DFT results

According to HSE06 hybrid DFT, the W-vacancy pair (W_Hf–V_Hf) in HfZrO₄ [Pc] (polar orthorhombic phase, Hf and Zr in alternate (001) planes, charge -3, spin 1/2, about C1 symmetry, nucleus: W with 7 O at 1.82 to 2.32 Å, part of the defect and with the most spin) (remark: transition-metal guests' couplings missed their lab check; much of the isotropic part may be the PAW potential's error; the PAW potential made test molecules' isotropic parts too large; the orbital term is left out, and may be large; the isotropic part lacks core polarization; in a test radical the isotropic part was over 25% off the all-electron value) has a ¹⁸³W A-tensor principal component with the smallest absolute value of -113 MHz, a ¹⁸³W hyperfine tensor principal value of intermediate magnitude of -185 MHz and a largest-magnitude principal value of the ¹⁸³W hyperfine tensor of -238 MHz.